PBE run on TiNi3 in Pm-3m, on the lattice of FeNi3 finished: mean Fermi velocity = 2.705 10⁵ m/s, largest spin moment on one atom = 0.000 μB
r2SCAN run on AuCuSnBi in P3m1, no. 156 (remark: doubtful) finished: mean Fermi velocity = 8.250 10⁵ m/s
WC run on NiCu in Cmmm finished: mean Fermi velocity = 3.373 10⁵ m/s
PBE run on ordered In0.5Ga0.5P in R-3m, no. 166 (remark: doubtful) finished: mean Fermi velocity = 6.680 10⁵ m/s
vdW-DF-cx run on ZrSe2 in Fm-3m finished: mean Fermi velocity = 3.118 10⁵ m/s
r2SCAN run on Li2ScTa in Pmm2, no. 25, ε_[100] = +0.75%, uniaxial finished: mean Fermi velocity = 3.568 10⁵ m/s
PW91 run on PdIr in R-3m, +2.4% biaxial strain in the (0001) plane finished: mean Fermi velocity = 4.122 10⁵ m/s
PBE run on Cd (cadmium) in P6/mmm, no. 191 (remark: doubtful) finished: mean Fermi velocity = 13.16 10⁵ m/s
r²SCAN+rVV10 run on CsCl-type lithium auride in Pm-3m, no. 221, under +4.5% shear between [001] and [110] (remark: doubtful) finished: mean Fermi velocity = 9.480 10⁵ m/s
LDA run on hcp Zn in P63/mmc, +2% uniaxial strain along [0001], other dimensions held (remark: doubtful) finished: mean Fermi velocity = 14.56 10⁵ m/s
r²SCAN+D4 run on InBi in Pmmn, -3% biaxial strain in the (001) plane, other dimensions held (remark: doubtful) finished: mean Fermi velocity = 11.46 10⁵ m/s
WC run on AuGa2 in P4/mmm, no. 123 (remark: doubtful) finished: mean Fermi velocity = 9.694 10⁵ m/s
TPSS run on rock-salt europium(II) sulfide in Fm-3m, no. 225, ε_[111] = -0.8%, uniaxial finished: mean Fermi velocity = 1.415 10⁵ m/s, largest spin moment on one atom = 6.401 μB
PW91 run on RhAl3 in P4/mmm, no. 123 (remark: doubtful) finished: mean Fermi velocity = 7.233 10⁵ m/s
r²SCAN+rVV10 run on L12 Pt3Zn (remark: doubtful) finished: mean Fermi velocity = 4.174 10⁵ m/s
RPBE run on CoAgAl in I4mm, no. 107, +1.6% axial strain along [001] at fixed cross-section finished: mean Fermi velocity = 4.298 10⁵ m/s
r2SCAN run on CsCl-type TiFe, under biaxial strain of +3.6% in the (001) plane finished: mean Fermi velocity = 5.271 10⁵ m/s, energy relative to the unstrained cell = 46.18 meV/atom, mean in-plane stress, positive in tension = 15.18 GPa
MS2 run on NiAg in R-3m, no. 166, ε_[0001] = +0.5%, uniaxial finished: mean Fermi velocity = 3.212 10⁵ m/s
LDA run on hcp nickel (remark: doubtful) finished: mean Fermi velocity = 2.224 10⁵ m/s
r2SCAN run on VPt3 in Pm-3m, no. 221, under biaxial strain of -1% in the (111) plane (remark: doubtful) finished: mean Fermi velocity = 3.125 10⁵ m/s
PBE run on La2AgPb in P4/mmm, no. 123, 6 GPa finished: mean Fermi velocity = 3.675 10⁵ m/s
PBE run on Sn2CGe in R3m, no. 160, under biaxial strain of +1.5% in the (0001) plane (remark: doubtful) finished: mean Fermi velocity = 4.252 10⁵ m/s
PBE run on AlIn in P4/mmm, +4.5% uniaxial strain along [001] (remark: doubtful) finished: mean Fermi velocity = 13.58 10⁵ m/s, energy relative to the unstrained cell = 6.841 meV/atom
RPBE run on Sn in Pm-3m, at 0.5 GPa (remark: doubtful) finished: mean Fermi velocity = 13.00 10⁵ m/s